Computed values

When the aqueous reaction H2SO4 + Si(OH)3(OSiF(OH)2) → SiF(OH)2(OS(O)2(OH)) + Si(OH)4 (undissociated molecules at 1 mol/L in pure water, no explicit solvent) is calculated with LC-ωPBE-D3(BJ)/SMD//B3LYP-D4 (remark: checked against only a few measurements), the Gibbs free energy of reaction at 25 °C is 27.6 kJ/mol.

We ran PBEsol on HSE06 geometries on an Y atom occupying an In lattice site in bixbyite indium(III) oxide (charge +1, spin 1/2, on the In site with 6 O at a mean 2.19 Å, about C2 symmetry, nucleus: In with 5 O at 2.10 to 2.20 Å, 2.53 Å from the atom with the most spin, mean of 2 alike) (remark: the isotropic part lacks core polarization) and found that its A_iso(¹¹⁵In) is -94.5 MHz and its axial hyperfine parameter b for indium-115 (with A∥ = a + 2b) is 1.69 MHz.

When the etch step (*O)(*Si)(*SiH)SiH + H2O2(g) → (*Si)(*SiH)SiH(OH) + *OOH (H2O2 breaking the Si-O back bond; O inserted in one of its back bonds) on Si(100)-2×1 with the dangling bond of every dimer atom saturated by one H (1.18 nm² cell) is calculated with HSE06-D3(BJ)//r²SCAN+rVV10 (remark: not checked against measurements), the ΔE (separated reactants → product) is 0.44 eV.

When anatase TiO2 with 1 Al for Ti and 1 Ta for Ti in 16 formula units (lowest arrangement found, stress-free, space group Pmm2, the ideal anatase cell's axes a ≤ b) is calculated with DFT (LDA) (remark: not checked against measurements; includes local shifts around the defects), the polar displacement parallel to a averaged over titanium sites is 0.000 angstrom, the mean polar off-centring of titanium along the b axis is 0.000 angstrom, the average polar displacement of Ti along c is 0.004 angstrom and the ionic polarisation using formal charges is 0.6 μC cm⁻².

When the gas-phase reaction e + Nb(O)H3 → Nb(O)H2 + H⁺ + 2e is calculated with r²SCAN-D4//ωB97X-D3(BJ) (remark: not checked against measurements), the thermodynamic threshold energy at 0 K is 16.48 eV.

We ran DFT (PBEsol) on polar orthorhombic (Pca21) Hf0.5Zr0.5O2 with Y on 6.25% of the cation sites, Ge on 3.12% of the cation sites and compensating vacancies on 1.56% of the O sites (stress-free, one quasi-random Zr15Hf14Y2GeO63 cell, single domain, axis 1 the long one and 3 along the polarization as counted from fluorite) (remark: not checked against measurements; functionals disagree widely) and found that its piezoelectric stress coefficient e33 is -1.25 C/m².

When the reaction La(NMe2)* + F* + Ga(NMe2)3(g) → La(NMe2)2* + GaF(NMe2)2(g) at a top La atom (originally bonded to 9 F) on LaF3(0001) (1.33 nm² cell) is calculated with HSE06-D3(BJ)//r²SCAN+rVV10 (remark: not checked against measurements; a state may be metastable), the reaction energy ΔE for taking up the ligand is 0.93 eV.

We ran transition-state theory on rev-vdW-DF2//r²SCAN+rVV10 on aniline adsorbed on SiO2(101) (α-cristobalite, OCH3 coverage 4.9 nm⁻²) (1.63 nm² cell, gas at 10 Pa) (remark: not checked against measurements) and found that its log10 θeq of the intact molecule at 250 °C, neglecting reactions is -8.1.

When the aqueous cleavage of the As-O bond of As(OH)2-OAs(OH)2 (a cluster model of the native oxide of a III-V compound of As) by H3PO4 (3 further explicit waters, etchant at 1 mol/L, direct path with no adduct) is calculated with ωB97M-V/SMD//B3LYP-D4 (remark: this method missed its lab check), the free energy of the pre-reaction complex with respect to the isolated reactants at 25 °C is 34.8 kJ/mol, the Gibbs energy of the transition state relative to the separated reactants (As-O forms and As-O breaks, 25 °C) is 59.5 kJ/mol and the ΔG(separated reactants → product complex) at 25 °C is 16.1 kJ/mol.

When the gas-phase protolysis TaCl5 + N2H4 → Ta(NH2NH)Cl4 + HCl is calculated with transition-state theory with Eckart tunneling on ωB97M-V//ωB97X-D3(BJ) (remark: this method missed its lab check on rates; overstated, as the saddle lies below the reactants), the base-10 logarithm of the limiting high-pressure rate constant k∞ in cm³ molecule⁻¹ s⁻¹ at 100 °C is -14.9, the base-10 logarithm of the limiting high-pressure rate constant k∞ in cm³ molecule⁻¹ s⁻¹ at 200 °C is -15.0, the base-10 logarithm of the limiting high-pressure rate constant k∞ in cm³ molecule⁻¹ s⁻¹ at 300 °C is -15.0 and the base-10 logarithm of the limiting high-pressure rate constant k∞ in cm³ molecule⁻¹ s⁻¹ at 400 °C is -15.0.

We ran r²SCAN+rVV10 on aminated monoclinic HfO2(001), with 3.8 bridging NH2 and 3.8 bridging OH per nm², after replacing 3.8 NH2 per nm² by F (1.05 nm² cell) (remark: the starting surface has a lower form) and found that its energy of the slab's highest occupied electronic state, with the vacuum level at zero is -7.25 eV and its conduction band minimum of the slab relative to vacuum is -3.07 eV.

We ran PBE0-D3(BJ)//ωB97X-D3(BJ) on the gas-phase DEA reaction CrF4 + e⁻ → CrF3⁻ + F (remark: not checked against measurements) and found that its thermodynamic threshold energy at 0 K is 1.41 eV.